Computed values

## PbZrO3 (space group Pbam), interstitial H
r2SCAN meta-GGA results
remark: may include the filling of a band
binding energy of a single interstitial H atom: -2.00 eV

## simonite As3HgS6Tl, neutral arsenic-site vacancy (V_{As})
r2SCAN+rVV10 results
change in total supercell magnetisation on introducing a vacancy: 1 μB

## Cu6TaNbTe8 (copper tantalum niobium telluride) (space group P-4m2, No. 115)
r2SCAN meta-GGA results
high-frequency dielectric constant ε_∞ (r2SCAN): 9.15

## zinc oxysulfate (space group P21/m, No. 11)
HSE06 hybrid DFT results
calculated band gap: 5.62 eV

## intermetallic NbWNi6 (space group Pmm2, No. 25)
r2SCAN meta-GGA results
shear modulus: 96 GPa
modulus of elasticity in tension: 255 GPa

## InRuO4 (indium ruthenium oxide) (space group P2/c, No. 13)
r2SCAN meta-GGA results
cell volume per atom: 11.6 A^3/atom

## ZrTa2B4 (zirconium tantalum boride) (space group Immm, No. 71)
r2SCAN meta-GGA results
shear modulus: 230 GPa
modulus of elasticity in tension: 540 GPa

## Ca2Rh12Sb7 (calcium rhodium antimonide) (space group P-6, No. 174)
r2SCAN, from the Fermi surface results
average plasma frequency: 1.78 eV